DFT results

At the r2SCAN+rVV10 level, the reaction Sn(NMe2)4 → Sn(NMe2)3* + NMe2* (dissociative adsorption) on bare p(2×2)-reconstructed Si(100) with tilted dimers (slab area 1.18 nm² per cell) shows a d(Sn–Si) of the new bond in the product of 2.64 Å and a d(N–Si) of the new bond in the product of 1.75 Å.